Simulation summary

Q: What does r2SCAN give for TaNb2B2 in No. 127?
A: The average interband ε₂ between 800 and 2500 nm is 32.

Q: What does r2SCAN+rVV10 give for K2PbCu2Br6 in No. 12?
A: The average Bader charge of K is 0.87 e, the average Bader charge of Pb is 1.18 e, the average Bader charge of Cu is 0.50 e and the average Bader charge of Br is -0.65 e.